| crystal | symmetry | case | method | remark | result |
|---|---|---|---|---|---|
| SrTi₃O₇ | #11 | - | r²SCAN | - | G 68 GPa; Young's modulus of elasticity 176 GPa |
| TlInF4 | P21/m | (100) surface | r2SCAN+rVV10 | - | VBM depth below vacuum 6.45 eV |
| Mg₂In₂O₅ (010) | #55 | - | r²SCAN | - | surface formation energy 1.60 J m-2 |
| LaIr (110) | #109 | - | r²SCAN | perhaps lowered by a distortion | surface formation energy 0.31 J m-2 |